| Compound | Case | Theory | Remark | Binding energy Eb of the gallium 2p3/2 level with respect to the vacuum level of the surface without adsorbates (calibrated to one measured line) [eV] |
|---|---|---|---|---|
| pristine (010) facet of β-phase Ga₂O₃ | surface Ga atom (bonded to 3 O, and to Cl of the adsorbate; level with the adsorbate-free surface's top heavy atom; one of 2 alike) beside intact adsorbed HfCl4, coverage 0.73 per nm² | HSE06 ΔSCF on r2SCAN+rVV10 geometries | its lab check passed, but had no case like this; the surface is metastable, as it has a lower form; its calibration, in a metal, may not carry over; at best metastable, as a reacted form is lower; a bond of the surface opens | 1123.96 |
| clean GaAs(110) surface | Ga atom (in C4H10Ga; bonded to 2 C, and to 2 As of the surface) of reacted GaEt3 (split into C4H10Ga (on As) and C2H5 (on Ga)), coverage 0.74 per nm² | PBEsol ΔSCF on r2SCAN+rVV10 geometries | its lab check passed, but had no case like this; its calibration, in a metal, may not carry over; other products may be lower | 1121.63 |